Computed values

Within r²SCAN+rVV10, PdNi3Si4 (Amm2) (-1% biaxial strain in the (100) plane) is found to have a density of states within about 0.2 eV of the Fermi energy of 0.248 states/eV per atom, an E$_{strained}$ − E$_{unstrained}$ of 1.878 meV atom⁻¹ and an average in-plane stress (σ$_{xx}$ + σ$_{yy}$)/2 (tensile > 0) of -2.536 GPa. Within LDA, AlHfSi (P3$_{2}$12, trigonal) is found to have a density of states within about 0.2 eV of the Fermi energy of 0.803 states/eV per atom.